Simulation summary

## tetragonal FeCu<sub>5</sub>Pt<sub>2</sub> in No. 139
r²SCAN results
remark: not the ground state
density of states within about 0.4 eV of the Fermi energy: 0.436 states/eV per atom
spin polarization near the Fermi level: -42.46 %
maximum phonon frequency at Γ (simulation cell): 256.4 cm^-1
largest single-site spin moment (m<sub>max</sub>): 3.277 μB

## trigonal Ti<sub>5</sub>HfN<sub>6</sub> in No. 164
AM05 results
density of states within about 0.4 eV of the Fermi energy: 0.387 states/eV per atom

## rhombohedral SrCu<sub>2</sub>Ag<sub>3</sub> in No. 160
r²SCAN+SOC results
density of states within about 0.4 eV of the Fermi energy: 0.403 states/eV per atom

## orthorhombic Ti<sub>2</sub>NbNi in No. 65
vdW-DF3-opt1 results
density of states within about 0.4 eV of the Fermi energy: 1.119 states/eV per atom

## Zr8AgAuIn2 in C2/m, +3% biaxial strain in the (001) plane
HISS+SOC results
density of states within about 0.4 eV of the Fermi energy: 0.750 states/eV per atom
average in-plane stress (tensile positive): -2.420 GPa

## AlB2-type vanadium diboride
r²SCAN results
density of states within about 0.4 eV of the Fermi energy: 0.372 states/eV per atom
direction-averaged ω<sub>p</sub>: 6.150 eV
ħω_p,ab: 5.794 eV
ħω_p,c: 6.806 eV
direction-averaged resistivity scaling figure of merit (ρ<sub>0λ</sub>): 7.257 10⁻¹⁶ Ω m²
ρλ figure of merit for basal-plane transport: 7.961 10⁻¹⁶ Ω m²

## monoclinic BaCaN<sub>4</sub> in No. 5
MS-PBEl results
density of states within about 0.4 eV of the Fermi energy: 0.494 states/eV per atom

## tetragonal TaVSn<sub>2</sub> in No. 107
PBEsol results
density of states within about 0.4 eV of the Fermi energy: 0.794 states/eV per atom
maximum phonon frequency at Γ (simulation cell): 265.6 cm^-1
ΔE<sub>mix</sub> vs. I4/mmm VSn and I4/mmm TaSn: 16.69 meV per atom

## ZrPd4Pt4 in Cm
PBEsol results
density of states within about 0.4 eV of the Fermi energy: 0.871 states/eV per atom
VRH shear modulus G: 82.04 GPa
E<sub>Hill</sub>: 220.2 GPa
maximum phonon frequency at Γ (simulation cell): 208.5 cm^-1
ΔE<sub>mix</sub> vs. I4/mmm ZrPt<sub>8</sub> and I4/mmm ZrPd<sub>8</sub>: -20.60 meV per atom
VRH Poisson's ratio: 0.342

## orthorhombic AlW<sub>2</sub>Ti in No. 44
r²SCAN results
density of states within about 0.4 eV of the Fermi energy: 0.631 states/eV per atom
maximum phonon frequency at Γ (simulation cell): 341.3 cm^-1

## hexagonal Ni<sub>6</sub>SnSb in No. 187
PBEsol results
density of states within about 0.4 eV of the Fermi energy: 0.774 states/eV per atom
VRH shear modulus G: 73.50 GPa
E<sub>Hill</sub>: 195.6 GPa
maximum phonon frequency at Γ (simulation cell): 270.0 cm^-1
ΔE<sub>mix</sub> vs. P63/mmc Ni<sub>3</sub>Sn and P63/mmc Ni<sub>3</sub>Sb: -4.055 meV per atom
VRH Poisson's ratio: 0.330

## triclinic SrAuIn in No. 2
AM05 results
density of states within about 0.4 eV of the Fermi energy: 0.533 states/eV per atom

## orthorhombic La<sub>3</sub>P<sub>2</sub>Te in No. 71
vdW-DF3-opt2 results
density of states within about 0.4 eV of the Fermi energy: 0.342 states/eV per atom

## orthorhombic ZrIBr<sub>2</sub> in No. 40
r²SCAN+D3(BJ) results
density of states within about 0.4 eV of the Fermi energy: 0.549 states/eV per atom

## fluorite-type platinum dialuminide
r²SCAN results
remark: doubtful
density of states within about 0.4 eV of the Fermi energy: 0.328 states/eV per atom

## orthorhombic CdPbGeO<sub>4</sub> in No. 26, +1.6% (100) biaxial strain
r²SCAN results
density of states within about 0.4 eV of the Fermi energy: 0.102 states/eV per atom
strain energy E<sub>s</sub>: 2.823 meV per atom
average in-plane stress (tensile positive): 2.021 GPa